{"compound": "barium chromium nickel arsenide BaCrNiAs2", "space_group": "I-4m2", "method": "PBEsol", "E_f [eV/atom]": -0.64}
{"compound": "GeHf2Ru2Si", "space_group": "P-6m2", "system": "m/n superlattice, m = 2, n = 2", "method": "HSE06", "E_f [eV/atom]": -0.75}
{"compound": "D019 Ti3Sn", "space_group": "P63/mmc", "method": "r2SCAN", "E_f [eV/atom]": -0.33}
{"compound": "BeCaHSb", "space_group": "P3m1", "method": "r2SCAN", "E_f [eV/atom]": -0.67}
{"compound": "intermetallic WFePt2", "space_group": "P4/mmm", "method": "mBEEF", "E_f [eV/atom]": -0.37}
{"compound": "AlB2-type B2Zr", "experiment": "formation enthalpy = -78 kcal/mol (hexagonal)", "method": "PBEsol", "E_f [eV/atom]": -1.08}
{"compound": "barium strontium gold silicide BaSrAu2Si2", "space_group": "P-6m2", "system": "m/n superlattice, m = 4, n = 4", "method": "SevenNet-l3i5 (machine-learned potential)", "E_f [eV/atom]": -0.62}
{"compound": "nickel tin antimonide Ni6SnSb", "space_group": "P-3m1", "system": "m/n superlattice, m = 2, n = 2", "method": "r2SCAN", "E_f [eV/atom]": -0.13}